Calculations on AuCuBa4Sb2 (space group P4/mmm, No. 123) with HSE06 yield a calculated Eg of 0.64 eV.

Calculations on α-WCl6 with HSE06+D3 yield a calculated Eg of 2.78 eV.

Calculations on Hf2NbAl (space group Cmcm) with HISS yield a calculated Eg of 0.00 eV.

With DD-r2SCANH, we obtain for beta-cristobalite SiO2 (space group I-42d) (+2.4% biaxial strain in the (100) plane) a calculated Eg of 10.36 eV. As measured, unstrained SiO2 (amorphous, fused silica) has a band gap of 9.0 eV (298 K).

With HSE06, we obtain for Sc3N (space group R-3c) (-1.5% biaxial strain in the (10-10) plane) a calculated Eg of 0.00 eV.

With HSE12s, we obtain for plattnerite (PbO2) (remark: doubtful: the gap is so narrow that the bands may be crossed or inverted) a calculated Eg of 0.14 eV. In the lab, it shows an optical gap of 1.7 eV (β).

With r2SCAN+SOC, we obtain for ZrHf4N4 (space group I4/m, No. 87) ((001)-plane biaxial strain: -0.5%) a calculated Eg of 0.00 eV.

With HSE06, we obtain for Ni3Co4Pt (space group Pmm2, No. 25) ((010)-plane biaxial strain: -1%) a calculated Eg of 0.00 eV.

With PBEsol, we obtain for mu-Co7Nb6 (space group R-3m, No. 166) (under uniaxial strain of +1% in the [0001] direction) a calculated Eg of 0.00 eV.

Calculations on Pb3S2Te (space group P-3m1, No. 164) with evGW0@r2SCAN yield a calculated Eg of 0.84 eV.

Calculations on Sn2ZrS6 (space group P-31m, No. 162) (P-31m ordered phase, 67% dissimilar pairs) with r2SCAN+rVV10 yield a calculated Eg of 0.99 eV.

With vdW-DF, we obtain for MnNiSrGe2 (space group I-4m2, No. 119) (cell parameters taken from SrPdMnGe2) a calculated Eg of 0.00 eV.

With r2SCAN+rVV10, we obtain for C9H7As3 (space group P-1) a calculated Eg of 0.94 eV.

Calculations on Ru3Zr3Si2Ge (space group P-6, No. 174) with HSE06 yield a calculated Eg of 0.00 eV.

Calculations on Sn3Cu7 (space group C2/m, No. 12) (under uniaxial strain of +1.5% in the [001] direction) with HSE06 yield a calculated Eg of 0.00 eV.

Calculations on Y4CaSrO8 (space group F-43m, No. 216) ((001)-plane biaxial strain: -1.6%) with mBJ yield a calculated Eg of 5.54 eV.

With r2SCAN+rVV10, we obtain for Ru2Bi3ScO9 (space group C2/m, No. 12) (under 20 GPa) a calculated Eg of 0.00 eV.

Calculations on PbPt5Ge (space group P4/mmm, No. 123) with PBEsol yield a calculated Eg of 0.00 eV.

Calculations on PbF4 (space group I-43m) with HSE06+D3 (remark: doubtful: two programs disagree under rev-vdW-DF2) yield a calculated Eg of 2.58 eV.

Calculations on Mn6Pt2Fe (space group C2/m, No. 12) (cell parameters taken from FePt2Ni6) with PBEsol (remark: doubtful) yield a calculated Eg of 0.00 eV.

Calculations on PbFe7 (space group I4/mmm, No. 139) with HSE06 yield a calculated Eg of 0.00 eV.

Calculations on Ti5Co6Ir (space group Cmmm, No. 65) with HSE06 yield a calculated Eg of 0.00 eV.

With HSE06, we obtain for Li3SbO4 (space group I4/mmm, No. 139) (cell parameters taken from Li3UO4) a calculated Eg of 3.03 eV.

Calculations on C20H16Br4FeS8Se8 (space group P-1, No. 2) with r2SCAN+D3(BJ) yield a calculated Eg of 0.00 eV.